compound; symmetry; theory; shear modulus [GPa]; E-modulus [GPa]
MgTi3N4; Cmmm; r²SCAN; 199; 477